r²SCAN+U run on Tl4Cr8O25 (space group Cm) finished: crystal density = 4.65 g/cc, energy above the convex hull of competing phases = 43 meV atom⁻¹
r²SCAN+U run on SrLaCuFeO5 (space group Pmmm) finished: crystal density = 6.14 g/cc, energy above the convex hull of competing phases = 42 meV atom⁻¹
r²SCAN+U run on LiCoMn2O6 (space group R3) finished: crystal density = 5.06 g/cc
r²SCAN+rVV10 run on Na6SbOI (space group F-43m) finished: crystal density = 2.99 g/cc, energy above the convex hull of competing phases = 70 meV atom⁻¹, energy of cohesion = 2.53 eV atom⁻¹
r²SCAN+D4 run on zirconium triiodide (space group C2/c) finished: crystal density = 5.07 g/cc, energy above the convex hull of competing phases = 37 meV atom⁻¹ [measured: ZrI3 (hexagonal, P63/mcm): density 5.18 g/cm³]
r²SCAN+rVV10 run on KPdS2 (space group C2/m) finished: crystal density = 3.86 g/cc, energy above the convex hull of competing phases = 28 meV atom⁻¹, energy of cohesion = 3.68 eV atom⁻¹
r²SCAN+rVV10 run on Sr2AuO2I (space group R-3m) finished: crystal density = 6.02 g/cc, energy above the convex hull of competing phases = 37 meV atom⁻¹, energy of cohesion = 4.57 eV atom⁻¹
r2SCAN meta-GGA run on lithium hexafluoroferrate (space group R-3) finished: crystal density = 3.06 g/cc, energy of cohesion = 4.41 eV atom⁻¹
r²SCAN+rVV10 run on LaAgSb2 (space group P4/nmm) finished: crystal density = 7.70 g/cc, energy above the convex hull of competing phases = -63 meV atom⁻¹, energy of cohesion = 4.11 eV atom⁻¹, total density of states (TDOS) at E_F = 0.17 per eV per atom
r2SCAN meta-GGA run on KGaGe2Se6 (space group P1) finished: crystal density = 4.30 g/cc, energy above the convex hull of competing phases = -8 meV atom⁻¹, energy of cohesion = 3.33 eV atom⁻¹
r²SCAN+rVV10 run on AgHgSI (space group Pmc2_1) finished: crystal density = 6.64 g/cc, energy of cohesion = 2.37 eV atom⁻¹ [measured: AgHgSI (high-temperature orthorhombic): density 6.7 g/cm³ (X-ray density)]
r²SCAN+rVV10 run on IO2 (space group P21/c) finished: crystal density = 5.56 g/cc, energy above the convex hull of competing phases = 12 meV atom⁻¹, energy of cohesion = 2.64 eV atom⁻¹ [measured: density 4.97 g/cm³]